Computed values

Crystal  Symmetry  Method  E_form [eV per atom]
Ti3Co3Ge2Si  P-62m  PBEsol  -0.7
MoReSe4  P-6m2  PBE+D3(BJ)  -0.4
Zn3SSeTe  P3m1  PET-MAD-S 1.6 (machine-learned potential)  -0.8
SnMgO2  P4/nmm  rev-vdW-DF2  -2.0